First-principles data

antimonselite (Sb<sub>2</sub>Se<sub>3</sub>), Au replacing Sb (AuSb), on the 4c site with 6 Se neighbours at a mean 2.95 Å; DD-RSH-CAM; d<sub>min</sub>(Au–Se), q = -2 2.49 Å; Δr(Au) from the lattice site, q = -2 1.61 Å